We ran DFT (r2SCAN) on the B_Ga-Be_i complex in gallium nitride (charge +2, Cs symmetry, local vibrational mode: the 5th highest of 13) (remark: may lie within the host's longitudinal optical band) and found that its Δω_harm (¹¹B→¹⁰B at defect B) is 2.2 cm⁻¹.
When the N_O-Zn_In complex in bixbyite indium(III) oxide [Ia-3, no. 206] (charge -1, C1 symmetry, local vibrational mode: the only one, mainly a stretch of In-N) is calculated with DFT (r2SCAN) (remark: its lab check passed, but had no case like this), the harmonic ¹⁴N → ¹⁵N isotope shift for the defect N atom is -18.7 cm⁻¹.
We ran DFT (r2SCAN) on the W_Hf-H_i complex in ordered Hf0.5Zr0.5O2 [Pc, no. 7] (polar orthorhombic phase, Hf and Zr in alternate (001) planes, charge 0, C1 symmetry, local vibrational mode: the 2nd highest of 3) and found that its change in harmonic wavenumber upon deuteration at the defect's H site is -345.4 cm⁻¹ and its harmonic H/D frequency ratio with the defect's H replaced by D is 1.370.
We ran DFT (r2SCAN) on As on Ge's site next to Si on Ge's site in rutile GeO2 [P42/mnm] (charge -1, C2v symmetry, local vibrational mode: the only one, in a phonon gap) (remark: its lab check passed, but had no case like this; may lie within the host's longitudinal optical band) and found that its Δω_harm (²⁸Si→³⁰Si at defect Si) is -2.0 cm⁻¹.